Calculated properties

When orthorhombic GdY3Cu2O8 (space group Amm2) (+2% strain along [010], no Poisson relaxation) is calculated with PBEsol, the net moment is 0.50 μB/atom. We ran rev-vdW-DF2 on monoclinic TiMn2S6 (space group C2/m) (at a pressure of 4 GPa) and found that its net moment is 0.57 μB/atom. When tetragonal MnFe2Al (space group P4/mmm) (same cell size and shape as MnFe2Ga) is calculated with HISS, the net moment is 2.38 μB/atom. As measured, unstrained MnFe2Al (L2_1, Fm-3m) has a saturation moment per atom of 0.395 μB. We ran r²SCAN on triclinic AgMnO2 (space group P-1) and found that its net moment is 0.00 μB/atom. We ran PBEsol on monoclinic Fe10SnGe (space group C2/m) and found that its net moment is 1.70 μB/atom. We ran PBEsol on rhombohedral Pt3Ni5 (space group R-3m) (at a pressure of 2.5 GPa) and found that its net moment is 0.53 μB/atom. We ran LDA on PtNi3 (space group I4/mmm) (spins alternating (100) planes) and found that its net moment is 0.00 μB/atom. Experiment gives Ni0.75Pt0.25 (alloy) a saturation moment per atom of 0.44 μB. When tetragonal Pu2Pt2Sn (space group P4/mbm) is calculated with PBEsol, the net moment is 2.04 μB/atom. We ran LDA on monoclinic ZrTiVS6 (space group Cm) and found that its net moment is 0.11 μB/atom. When tetragonal HoBi2O4Cl (space group P4/mmm) is calculated with r²SCAN, the net moment is 0.50 μB/atom. We ran PBEsol on monoclinic TiCo5 (space group Cm) ((010) in-plane biaxial strain of +1.5%) and found that its net moment is 0.88 μB/atom. When Fe3Al2Si (space group P-3m1) is calculated with LDA, the net moment is 0.00 μB/atom. We ran OFR2 on TiOsFeAl (space group F-43m) (+2.4% biaxial strain in the (001) plane) and found that its net moment is 0.22 μB/atom. When tetragonal MnNi6Cu (space group P4/mmm) is calculated with LDA, the net moment is 0.70 μB/atom. We ran PBEsol on orthorhombic CoPt2Cu2Al (space group Fmm2) (at a pressure of 6 GPa) and found that its net moment is 0.18 μB/atom. We ran MS-B86bl on MnIrCoAl (space group P4/nmm) and found that its net moment is 1.08 μB/atom.